DFT results

(100)-oriented Be1 Ca2 N2 surface in No. 72 by r2SCAN meta-GGA => specific surface energy 0.80 J/m2
(10-2)-oriented O9 Sc1 Sr2 V2 surface in No. 11, on: anion by r2SCAN+U => ΔE_H* (anion site) -0.40 eV
Cu2 S1 Se2 Si1 in No. 9 by HSE06 hybrid DFT => average volume per atom 19.8 Å^3/atom
Bi4 Pt11 Sc2 in No. 38 by r2SCAN meta-GGA => formation energy per atom -0.63 eV atom⁻¹
(130)-oriented Al1 Be1 N4 P1 Zn1 surface in No. 14 by r2SCAN meta-GGA => specific surface energy 1.81 J/m2
WSb2O8 in Cmcm by r2SCAN+rVV10 => average volume per atom 13.6 Å^3/atom
Li4MgPd4Ga in Cmmm by r2SCAN meta-GGA => net magnetic moment μ 0.00 μ_B/atom
(0001)-oriented Bi2 S1 Se2 surface in No. 166 by r2SCAN meta-GGA => VBM depth below vacuum 6.05 eV
SrCu2GeSe4 in I222 by HSE06 hybrid DFT => computed minimum direct band gap 0.60 eV
phenakite-type LiZnAsO4 by HSE06 hybrid DFT => computed minimum direct band gap 5.17 eV, computed E_g^SOC 5.17 eV
Bi1 Na2 O6 Ta1 in No. 14 by r2SCAN+rVV10 => net magnetic moment μ 0.00 μ_B/atom
F2 N8 Y6 Zr3 in No. 2 by r2SCAN+rVV10 => density 5.80 g/cm3, E_hull (compound itself excluded from the hull) 180 meV/atom, cohesive energy 6.62 eV atom⁻¹, DOS at E_F 0.18 per eV per atom
In3 P4 Tl1 in No. 215 by r2SCAN meta-GGA => density 5.33 g/cm3, E_hull (compound itself excluded from the hull) 52 meV/atom, cohesive energy 3.10 eV atom⁻¹
Bi2 O1 Y3 in No. 129 by r2SCAN meta-GGA => modulus of elasticity in shear 38 GPa, Young's modulus 97 GPa
CsTlBaPt2Ir4B7N7Te12 in P3 by r2SCAN+rVV10 => interlayer slip barrier per unit area 0.52 meV/Å^2
Gd3 H8 Lu4 O8 Sc1 in No. 1 by r2SCAN meta-GGA (remark: the magnetic order is undecided) => net magnetic moment μ 0.29 μ_B/atom